Simulation summary

DFT (LDA) gives VPt2SSe5 (space group Cm, no. 8) (remark: doubtful: it includes the strain energy of another functional's geometry) a heat of formation of -0.47 eV atom⁻¹.
HISS gives MgCoZn11 (space group P-1) an electronic density of states near the Fermi level (within about 0.4 eV) of 0.244 states/eV per atom.
DFT-r2SCAN gives In_Si in Mn5Si3-type Zr5Si3 (space group P63/mcm, no. 193) (1 in every 12 substituted) a ΔE_sub of 1.65 eV.
HSE12s gives V_Al× in Ta-W-Al compound TaW6Al (space group P4/mmm, no. 123) (32 atoms per supercell) an electronic density of states near the Fermi level (within about 0.4 eV) of 0.561 states/eV per atom.
DFT-HSE06 gives a sheet of SrGe2As2 (space group R-3m) (3 layers) a calculated smallest direct gap of 0.298 eV.
DFT-HSE06 predicts that a (1 0 0)-oriented surface of Ruddlesden-Popper Ba2SnO4 (space group I4/mmm, no. 139) (8.3-Å-thick slab) has an ionization energy of 4.95 eV.
DFT (LDA) predicts that a (1 1 0)-oriented surface of Bi2OSF2 (space group Pmc21, no. 26) (10.3-Å-thick slab) (remark: doubtful: it includes the strain energy of another functional's geometry) has a γ_surf of 0.55 J/m^2.
DFT-r2SCAN gives a (0001)-oriented surface of Mn-Fe-Ni compound MnFe2Ni2 (space group R-3m, no. 166) (12.0-Å-thick slab) a workfunction of 4.49 eV.
DFT (LDA) gives Ge_Sb (site 3 of 3) in Ga2AlAsSb2 (space group P2, no. 3) (1 in every 8 substituted) (remark: doubtful: it includes the strain energy of another functional's geometry) a ΔE_sub of 0.43 eV.
HSE06+D3 gives a sheet of tantalum molybdenum rhenium selenide TaMoReSe6 (space group Cm, no. 8) (thickness of 3 layers) (remark: doubtful) an ionization energy of 5.33 eV.
rVV10 gives ScClI2 (space group C2/m, no. 12) a lowest zone-centre optic mode frequency (negative when imaginary) of 43.05 cm^-1.
DFT-HSE06 predicts that a (1 1 0)-oriented surface of Cu2HgGeSe2Te2 (space group Fmm2, no. 42) (6.0-Å-thick slab) has a calculated E_gap of 1.23 eV.
TM gives V_Ag× (site 3 of 3) in Pt-Ag compound Pt2Ag3 (space group P2/m, no. 10) (30 atoms per supercell) an electronic density of states near the Fermi level (within about 0.4 eV) of 0.513 states/eV per atom.
DFT (LDA) predicts that As_Se (next to 2 Pt and 1 Zr) in hafnium zirconium platinum selenide HfZr2PtSe8 (space group P2/m, no. 10) (1 in every 16 substituted) (remark: doubtful: it includes the strain energy of another functional's geometry) has a ΔE_sub of 0.87 eV.
DFT-r2SCAN predicts that a (1 0 0)-oriented surface of ordered Sr0.5Ca0.5Te2 (space group P4/nbm, no. 125) (13.7-Å-thick slab) has a conduction band minimum below the vacuum level of 3.81 eV.
DFT-HSE06 gives the Y-Al compound YAl6 (space group P4/nbm, no. 125) an electronic density of states near the Fermi level (within about 0.4 eV) of 0.217 states/eV per atom.